We ran r2SCAN+rVV10 on realgar (As₄S₄) in No. 14 and found that its ρ is 3.55 g cm⁻³, its decomposition energy ΔEd (compound minus competing phases) is 24 meV/atom and its E_coh per atom is 3.21 eV per atom. As measured, As4S4 (P21/c) has a density of 3.5 g/cm³ (α, 298 K).